[harmonic transition-state theory on optB88-vdW//rev-vdW-DF2] the reaction Sc(Me-amd)3* → Sc(Me-amd)2* + Me-amd* on Al/Sc-terminated Al3Sc(111) precovered with 6.9 H per nm², 2.03 nm² cell, Me-amd: N,N'-dimethylacetamidinate (remark: the same calculation in rev-vdW-DF2 missed its lab check on clean surfaces' barriers; the layer rearranges into a higher form than its reference, and a lower one may exist; the search may have missed a lower arrangement of the layer; may be too fast, as any rise to the separated fragments isn't counted): log10 of the rate constant of the forward reaction in s⁻¹ at 200 °C = 9.7, log10 of the rate constant of the forward reaction in s⁻¹ at 300 °C = 10.3, log10 of the rate constant of the forward reaction in s⁻¹ at 400 °C = 10.7, log10 of the reactive sticking probability at 300 °C, assuming no blocking by the layer = 0.0
[r²SCAN+rVV10] LaCl3(10-10), reaction La(NMe2)3* → La vacancy + La(NMe2)3(g) at a top La atom (originally bonded to 8 Cl), 1.96 nm² cell (remark: not checked against measurements; a state may be metastable): energy to desorb the etch product = 4.38 eV
[binary-encounter-Bethe (BEB) theory on G0W0 levels//ωB97X-D3(BJ)] gaseous Mo(vtms)(CO)5, name: pentacarbonyl(vinyltrimethylsilane)molybdenum (remark: not checked against measurements): total electron impact ionisation cross-section at 8 eV = 0.0588 Å², total electron impact ionisation cross-section at 10 eV = 1.15 Å², total electron impact ionisation cross-section at 12 eV = 2.60 Å², total electron impact ionisation cross-section at 15 eV = 5.71 Å², total electron impact ionisation cross-section at 20 eV = 13.9 Å², total electron impact ionisation cross-section at 30 eV = 26.4 Å²
[RPBE on rescaled r²SCAN geometries] Ta₄N₅ (space group I4/m), migration of the hydrogen interstitial (remark: not checked against measurements): diffusion barrier along [001] without ZPE correction = 1.90 eV, diffusion barrier along [001] with r2SCAN zero-point correction = 1.84 eV
[DFT (PBEsol)] perovskite BaTiO3 with 4 Ca for Ba and 4 Hf for Ti in 8 formula units, one quasi-random cell, stress-free (remark: not checked against measurements; the perovskite cell's tilts and polarity may come from its cation order): energy measured from the phase-separated perovskites 0.5 BaTiO₃ + 0.5 CaHfO₃ = 182.9 meV per formula unit
[ωB97X-D3(BJ)] gas-phase ligand-exchange TS for PtF₆ + TiCl₄ → PtClF₅ + TiCl₃F, on the triplet potential energy surface: length of the developing titanium–fluorine bond = 1.78 Å, Mayer bond order (MBO) of the Ti–F bond being formed = 0.89
[PBEsol on r²SCAN geometries] extra Sr atom in amorphous phosphosilicate with eight Si per P, net charge 0, mean of per-cell minimum-energy sites (remark: not checked against measurements; the glass is a bond-switching model): solution energy relative to bulk Sr = -2.26 eV, solution energy referenced to the isolated Sr atom = -4.07 eV
[r²SCAN+rVV10] perovskite SrZrO3 with 1 Y for Zr and 1 interstitial H in 8 formula units, lowest arrangement found, stress-free, space group P1 (remark: not checked against measurements): fractional contribution of oxygen to the valence band edge = 0.86, fractional contribution of yttrium to the valence band edge = 0.10, Zr character of the CBM = 0.86, Sr character of the CBM = 0.08, O character of the CBM = 0.06
[HISS] O vacancy with added H near the HfO₂/Si(001) interface, in amorphous HfO₂, 6.5 Å from interface 1, where the upper (001) face of Si meets HfO₂ (remark: one site in one model; shallow levels aren't counted; the passivant doesn't stay bonded at the defect; its depth differs with its charge): most stable defect charge state with the Fermi energy at the top of the silicon valence band = 3 e, thermodynamically stable charge state for EF at the Si CBM = 1 e
[r2SCAN meta-GGA] amorphous gallium-zinc oxide (1:5 Ga:Zn), Zn atom (bonded to 5 O; to 4 O without the defect; 3.56 Å from the defect) at interstitial H (charge -1; as H on metal; nearest metals Zn at 1.6 Å, Zn at 1.7 Å, Ga at 3.3 Å, Zn at 3.4 Å and Zn at 3.5 Å) (remark: not checked against measurements; a learned potential made the glass; usually not the lowest form at this charge; includes a lasting rearrangement of the glass; without the cell's charged background, about 0.2 eV higher per unit of positive charge; with the core hole its sign may differ): initial-state Zn 1s core-level shift (CLS) from the mean Zn binding energy in the defect-free film = -0.12 eV, defect-induced initial-state shift in the Zn 1s binding energy of the same atom = -0.40 eV
[ωB97X-D3(BJ)] gaseous MoClF3: dipole moment = 0.79 D
[optB86b-vdW on r²SCAN geometries] TaN (space group P6̄m2), Sb_Ta, rich limits from the elemental reference phases or the onset of spontaneous vacancy formation, neglecting secondary compound phases (remark: not checked against measurements): defect formation energy of dissolved Sb, Ta-rich chemical potentials, bulk Sb reference = 5.70 eV, defect formation energy of dissolved Sb, N-rich chemical potentials, bulk Sb reference = 3.03 eV
[harmonic transition-state theory on rev-vdW-DF2] decomposition of Si₃H₈* to SiH₃SiHSiH₃* + H* over silicon-terminated Mo₃Si(110) with preadsorbed iodine (5.9 atoms/nm²), 1.35 nm² surface supercell (remark: this method missed its lab check on clean surfaces' barriers; an adsorbate has partly split; the layer rearranges into a higher form than its reference, and a lower one may exist): lg(k_rev/s⁻¹) at 300 °C, site-normalised, unit coverages = 10.1
[rev-vdW-DF2] solid Sc(C5HMe4)3 (C5HMe4 has SMILES Cc1c(C)c(C)[cH-]c1C), hypothetical molecular crystal built by substitution into the Lu analogue's structure, R3̄, 2 f.u. per primitive cell (remark: this method missed its lab check on differences between like compounds): zero-point energy change on sublimation = -4.7 kJ/mol
[HSE06-D3(BJ)//r²SCAN+rVV10] β-Si₃N₄(0001) terminated with 6.0 NH₂/nm² and 6.0 NH/nm², etch step (*N)2(*NH)SiF + HF(g) → (*N)(*NH)SiF2 + *NH (HF breaking the Si-N back bond (to *N)), surface unit cell of 1.50 nm² (remark: r2SCAN+rVV10 missed its lab check on barriers): activation energy from the adsorbed state = 1.41 eV, transition-state energy relative to the separated reactants = 0.69 eV, reverse barrier = 0.49 eV
[DFT (PBEsol)] P in place of Mo at the coincidence heterointerface of tetragonal MoSi₂(110) and TiN(001), area per solute 1.06 nm², supercell with 6:12 surface cells, rotation angle 1.7°, in-plane strains in TiN of 2.7% and -3.8% (remark: not checked against measurements; an idealized interface, with no sites tried inside the TiN; the solute relaxes over 1 Å off that site): min E_seg vs. substitutional solute in bulk MoSi₂ (E_seg < 0: segregation favored) = -3.64 eV
[transition-state theory on HSE06-D3(BJ)//r²SCAN+rVV10] amorphous InGaZnO4 with 6.9 OH per nm², reaction O-HfCl3* + H2O → O-HfCl2(OH)* + HCl (co-reactant's ligand exchange; following O-H* + HfCl4 → O-HfCl3* + HCl; the grafted Hf is bonded to one O and one OH of the surface), 1.16 nm² cell (remark: r2SCAN+rVV10 missed its lab check on barriers; a higher saddle may lie on the way; one patch of a glass that a learned potential made; other bonds change too; the products lie above the transition state; the reference surface relaxed to a lower form; the saddle may be that of another motion): log10 k (s⁻¹) for barrier crossing from the adsorbed state, 100 °C = -2.1, log10 k (s⁻¹) for barrier crossing from the adsorbed state, 200 °C = 1.3, log10 k (s⁻¹) for barrier crossing from the adsorbed state, 300 °C = 3.5, log10 k (s⁻¹) for barrier crossing from the adsorbed state, 400 °C = 5.1
[LAK on r²SCAN geometries] amorphous indium-gallium oxide (1:5 In:Ga), Ga atom (neighbours O at 1.90, 1.90, 1.91, 1.99 and 2.09 Å; nearest metal Ga at 2.92 Å; 4.23 Å from the defect) at an O vacancy holding one H (charge 0; as H on metal; the missing O was bonded to 4 Ga; nearest metals Ga at 1.9 Å, Ga at 2.1 Å, Ga at 2.5 Å, Ga at 2.5 Å and Ga at 2.6 Å) (remark: not checked against measurements; a learned potential made the glass; it may ionize in a larger cell; the isotropic part lacks core polarization; this form is never the stable one in HSE06): ⁶⁹Ga isotropic hyperfine coupling constant = 191 MHz, principal ⁶⁹Ga hyperfine coupling constant of smallest magnitude = 187 MHz, principal ⁶⁹Ga HFCC (middle in magnitude) = 187 MHz, largest-magnitude ⁶⁹Ga A-tensor principal component = 200 MHz
[DFT (PBEsol)] bare Mo(110), band of the umbrella of CH3 bonded to N (one mode per cell) at the reacting site after the step NMe2* → MeN=CH2* + H* (earlier: NMe2 is adsorbed alone), 1.1 nm² cell (remark: not checked against measurements; the product may have lower forms): out-of-plane IR intensity per cell = 1.1 km/mol
[ωB97M-V/SMD//B3LYP-D4] third transition state (TS3) in the aqueous cleavage of the Si-O bond of SiF₃-OSiH₃, a cluster model of SiO₂, by F⁻, 6 further explicit waters, etchant at 1 mol/L, associative path; at this point: H transfer: Wiberg bond order between the central Si and the leaving O = 0.53, intrinsic atomic orbital (IAO) charge on the Si center = 1.95 e, IAO charge q(O) of the leaving atom = -1.02 e
[harmonic transition-state theory on rev-vdW-DF2] I abstraction from CH₃CH₂I* forming C₂H₅* and I* on Ru(0001) functionalized with 2.5 acac per nm², 1.59 nm² cell, acac: acetylacetonate (remark: this method missed its lab check on clean surfaces' barriers): log10 of the rate constant of the forward reaction in s⁻¹ at 200 °C = 9.0, log10 of the rate constant of the forward reaction in s⁻¹ at 300 °C = 9.7, log10 of the rate constant of the forward reaction in s⁻¹ at 400 °C = 10.2, lg(k_rev/s⁻¹) at 300 °C, site-normalised, unit coverages = 3.1
[HSE06 + one-dimensional multiphonon theory] cubic In₂O₃, (V_In–Fᵢ) defect complex, In site with O coordination number 6 and average bond distance 2.19 Å, supercell moment 2 μB for charge 0, 1 μB for charge -1 (remark: the same atoms are lower as another defect; one charge is never the lowest (negative U); the host also self-traps holes; from an extrapolated curve; other routes probably dominate; such values missed their lab check badly, and real capture can be far faster): direct multiphonon-emission cross section for valence-band hole capture at 300 K, q = -1 = 5.4e-16 cm², direct multiphonon-emission cross section for valence-band hole capture at 150 K, q = -1 = 3.7e-16 cm², direct multiphonon-emission cross section for valence-band hole capture at 450 K, q = -1 = 8.4e-16 cm², hole capture coefficient Cp at 300 K by direct multiphonon capture, initial charge state -1 = 2.8e-09 cm³/s, apparent activation energy Eσ for hole capture at charge -1, from the cross-section near 300 K = 0.03 eV
[r2SCAN meta-GGA] wurtzite AlN with 16.7% Ca and 16.7% Ti on the cation sublattice, ε = 0% (biaxial), (0001) film, Al₃₂Ca₈Ti₈N₄₈ SQS supercell, collective wurtzite-to-wurtzite inversion via the layered-hexagonal geometry (remark: the same calculation in r2SCAN+rVV10 missed its lab check; real films switch at far lower fields): forward intrinsic coercive field (maximum-slope estimate from the switching path) = 31.6 MV/cm, intrinsic coercive field for backward switching, from the steepest slope of the energy path = 29.9 MV/cm
[LAK on r²SCAN geometries] amorphous gallium-zinc oxide (5:1 Ga:Zn), Zn atom (bonded to 5 O at 2.01 to 2.38 Å), pristine structure from quench run 6 (remark: such values missed their lab check; a learned potential made the glass): ⁶⁷Zn NMR quadrupolar coupling parameter C_Q = 18.9 MHz